According to DD-PBE0 on HSE06 geometries, the O vacancy paired with a substitutional Nb impurity at the Hf site in m-HfO2 (S = 1/2 center of charge +2 and roughly C1 symmetry, on the O site coordinated by 3 Hf at 2.08 Å on average) has a net unpaired spin on all hafnium atoms combined of 0.17 electrons, a net unpaired spin on all niobium atoms combined of 0.54 electrons and a net unpaired spin on all oxygen atoms combined of 0.28 electrons.